AgAsSc2Se2 (space group I-4m2) by PET-OMat-S (machine-learned potential) → bulk modulus 48 GPa
As3In7P2Sb2 (space group R3m) by PET-OMat-S (machine-learned potential) → bulk modulus 45 GPa
FeHfO6Sr2 (space group Fm-3m) by r2SCAN (remark: doubtful: the run may have ended in a false, metastable or unconverged electronic or spin state) → bulk modulus 125 GPa
Mg2O6TaY (space group R3) by r2SCAN → bulk modulus 151 GPa
CoSiTa (space group Pnma) by PBEsol → bulk modulus 251 GPa
Hf4Ni3 (space group P6/mmm), in the unit cell of Ta4Ni3 by r2SCAN → bulk modulus 229 GPa
Br3Cl2GeITl2 (space group Cm) by PET-OMat-S (machine-learned potential) → bulk modulus 9 GPa
BaMn3O4 (space group Cmmm) by PET-OMat-S (machine-learned potential) → bulk modulus 65 GPa
MgO6Sc2Si (space group R-3) by PBEsol → bulk modulus 153 GPa
Cd2MgPd5 (space group I4/mmm), in the unit cell of MgPd5Zn2 by PBEsol → bulk modulus 228 GPa
Au8MgZn2 (space group C2/m), in the unit cell of Au8Zn2Ga by r2SCAN → bulk modulus 112 GPa
Au4Bi3Ga3 (space group P3m1), in the unit cell of Au4Ga3Sb3 by PET-OMAD-S (machine-learned potential) → bulk modulus 105 GPa
Cs2PdNiH6 (space group P-3m1) by r2SCAN → bulk modulus 26 GPa
CoCu3Hf4 (space group Pmm2) by PET-OMat-S (machine-learned potential) → bulk modulus 131 GPa
Ti3W (space group Immm) by PET-OMat-S (machine-learned potential) → bulk modulus 128 GPa
AlMg2O6Ta (space group R3), in the unit cell of Mg2ScTaO6 by PBEsol → bulk modulus 124 GPa